Calculated properties

Within PBE0@PBE, GePb2O6 [C2] is found to have a theoretical band gap of 1.95 eV.
Within HSE06+D3(BJ)-ATM, GaInSc$_4$N$_6$ [Pm] is found to have a theoretical band gap of 2.18 eV.
Cs2CdHgCl6 [Fm-3m] was studied in LDA (VWN), where its theoretical band gap equals 0.21 eV.
Within LDA, WRuO$_5$ [P4/nmm] is found to have a theoretical band gap of 0.00 eV.
LaYO3 [P3m1] (+3% biaxial strain in the (0001) plane) was studied in PBE0@PBE, where its theoretical band gap equals 6.41 eV.
WSeTe [Amm2] was studied in B3LYP, where its theoretical band gap equals 1.44 eV.
wurtzite ZnS [P6$_3$mc] was studied in revPBE+D3, where its theoretical band gap equals 2.65 eV. Experimentally, it has a band gap of 3.91 eV (2H, 2 K, gap at Gamma).
Within r²SCAN+D4, AlGaAs$_2$ [R3m] (-2.4% (0001) biaxial strain) is found to have a theoretical band gap of 1.46 eV.